First-principles data

A Cl atom (in ClF; bonded to F) of reacted ClF3 (split into ClF2 (on Hf) and F (on Hf)) on amorphous HfO2 bearing 6.7 fluorine atoms per square nanometer (surface concentration Γ = 0.84 nm⁻²) was studied in HSE06 ΔSCF on r2SCAN+rVV10 geometries (remark: its lab check passed, but had no case like this; one small patch, and a learned potential made the glass; the surface is metastable, as it has a lower form; other products may be lower; less sure, as electrons probably drifted into a level that the hole pulls down), where its binding energy E_b of the chlorine 2p3/2 level with respect to the vacuum level of the surface without adsorbates (calibrated to one measured line) equals 206.60 eV.
Within PBEsol ΔSCF on r2SCAN+rVV10 geometries, a Cl atom (bonded to Si, and to Si of the surface; Cl-Si 2.18 Å, Cl-surface Si 2.19 Å; one of 2 alike) of intact adsorbed Si2Cl6 on clean (0001) surface of β-Si3N4 (surface concentration Γ = 0.67 nm⁻²) (remark: its lab check passed, but had no case like this; the surface is metastable, as it has a lower form; partly dissociated, with a bond stretched by over 18%; at best metastable, as a reacted form is lower) is found to have a binding energy E_b of the chlorine 2p3/2 level with respect to the vacuum level of the surface without adsorbates (calibrated to one measured line) of 205.93 eV.